* otherwise H-covered Si(001) with a (2×1) reconstruction, reaction Si2H6(g) → SiH3* + SiH3* (dissociative adsorption; SiH3 goes to the Si atom and SiH3 to the Sn atom) at the two atoms of one dimer (bare Si and bare Sn), surface supercell of 2.36 nm²: HSE06-D3(BJ)//r2SCAN+rVV10 with a CCSD(T) cluster correction (remark: not checked against measurements; one fragment hasn't reached its own site; other bonds change too) reaction energy (from the separated reactants to the product) -0.59 eV
* TaN(100) slab (cubic polymorph), initially bare, with Cl surface coverage of 15.6 atoms per square nanometre, cell area 0.77 nm²: r2SCAN+rVV10 (remark: a rebuilt layer, which a real surface needn't reach; r2SCAN+rVV10's magnetism here may be an artefact; the slab may be too thin; the starting surface has a lower form) mean Bader charge before the modification (surface Ta bonded to 1 Cl of the added atoms) 1.94 e, mean Bader charge after the modification (surface Ta bonded to 1 Cl of the added atoms) 2.07 e, mean length of the intact back bonds to N before the modification (surface Ta bonded to 1 Cl of the added atoms) 2.191 Å, mean length of the intact back bonds to N after the modification (surface Ta bonded to 1 Cl of the added atoms) 2.194 Å
* Pca2₁ ZrO₂ with 12.5% Ce on the cation sites, (001) film, +2% epitaxial strain, one Zr₂₈Ce₄O₆₄ SQS supercell: r2SCAN+rVV10 (remark: not checked against measurements) computed band gap (counting any defect levels) 2.21 eV
* wurtzite GaN [P6₃mc], Ga-on-N antisite (GaN), μ_tot(q = 0) = 2 μB, μ_tot(q = -1) = 1 μB: DD-r2SCAN (remark: from an extrapolated curve; such barriers missed their lab check, and real ones can be far lower) classical capture barrier from the configuration-coordinate curves (electron capture at charge 0) 0.04 eV
* uncharged aqueous species [WO₂(C₉H₆NO)(OH)(H₂O)], octahedral, singlet, ligand bound by 1 phenolic O and 1 ring N; ligand, in any protonation state: 8-hydroxyquinolinate: B3LYP-D4/C-PCM with 12 explicit outer waters mean bond length from W to the ligand's phenolic O 2.031 Å, mean bond length from W to the ligand's ring N 2.325 Å, mean bond length from W to oxo 1.748 Å, mean bond length from W to hydroxide 1.885 Å, mean bond length from W to water 2.306 Å, number of hydrogen bonds donated to the outer waters 3
* polar orthorhombic (Pca21) Hf0.5Zr0.5O2 with Y on 12.5% of the cation sites and Nb on 12.5% of the cation sites, stress-free, one quasi-random Hf12Zr12Y4Nb4O64 cell: r2SCAN+rVV10 (remark: not checked against measurements) mean optical permittivity 5.00
* amorphous InGaZnO_x (In/Ga/Zn molar ratio 1/3/6), Zn atom (bonded to 4 O; 3.52 Å from the defect) at interstitial H (charge +1; as a hydroxyl; nearest metals Zn at 2.5 Å, Zn at 2.7 Å, In at 2.7 Å, Zn at 2.7 Å and Ga at 2.8 Å): r²SCAN (remark: such values missed their lab check; a learned potential made the glass; includes a lasting rearrangement of the glass) quadrupole coupling C_Q of ⁶⁷Zn -29.4 MHz, field-gradient asymmetry η 0.27
* SiCl₄ on AlN(0001) with 0.75 F per top Al atom, not dissociated, surface concentration 1.00E14 cm-2: r2SCAN+rVV10 (remark: the slab has an unscreened polarization field; at best metastable, as a reacted form is lower in r2SCAN+rVV10; a bond of the surface opens) net Bader charge on the adsorbate 0.10 e, vacuum level shift on adsorption 0.24 eV